Calculated properties

We ran PBE+D3(BJ) on In2AsSb (space group P-4m2) and found that its average volume per atom is 31.9 Å^3/atom.
In experiments on PtS2 (P-3m1), the formation enthalpy is -108.8 kJ/mol. When trigonal platinum sulfide (PtS<sub>2</sub>) (space group P-3m1, #164) is calculated with r2SCAN+rVV10 (remark: doubtful: it includes the strain energy of another functional's geometry), the formation energy is -0.50 eV/atom.
When AuCd (space group P63/mmc) is calculated with r²SCAN (remark: without LO-TO splitting), the highest-frequency Γ mode without LO–TO splitting is 170 cm-1.
When tetragonal ordered CdS<sub>0.5</sub>Se<sub>0.5</sub> (space group P-4m2, #115) is calculated with PET-OMAD-S (machine-learned potential), the average volume per atom is 26.4 Å^3/atom.
We ran LDA (VWN) on a freestanding sheet of molybdenum telluride (MoTe<sub>2</sub>) (uniaxial strain of +3% parallel to the shortest primitive vector) (remark: doubtful) and found that its density of electronic states g(E) within roughly 0.2 eV on either side of the Fermi level is 0.153 states/eV per atom.
When monoclinic ordered Sc<sub>0.4</sub>In<sub>0.2</sub>Al<sub>0.4</sub>N (space group C2/m, #12) ((010) in-plane biaxial strain of -0.5%) is calculated with GGA-PBEsol, the distance from Sc to its farthest first-shell neighbor is 2.337 Å and the (010) out-of-plane strain is 0.240 %.
Experiment gives SiC (P63mc) a band gap of 3.2 eV (2H). We ran HSE06@PBE on 2H-SiC and found that its theoretical band gap is 3.20 eV.
We ran GGA-PBE on trigonal HfV<sub>2</sub>C<sub>2</sub>Si (space group P3m1, #156) and found that its density of electronic states g(E) within roughly 0.2 eV on either side of the Fermi level is 0.611 states/eV per atom.
We ran GFN1-xTB (tight binding) on monoclinic GeSi<sub>2</sub>N<sub>4</sub> (space group Pm, #6) and found that its hole conductivity effective mass (directional harmonic mean) is 1.984 m₀.
We ran r²SCAN on Heusler ZrCu<sub>2</sub>Al and found that its average volume per atom is 15.0 Å^3/atom.
We ran GGA-PBEsol on trigonal GePbC (space group P3m1, #156) and found that its average volume per atom is 19.4 Å^3/atom.
We ran rVV10 on triclinic AuH<sub>4</sub>CoO<sub>4</sub> (space group P-1, #2) (remark: doubtful) and found that its density of electronic states g(E) within roughly 0.2 eV on either side of the Fermi level is 0.246 states/eV per atom and its spin polarisation in the vicinity of the Fermi level is -48.98 %.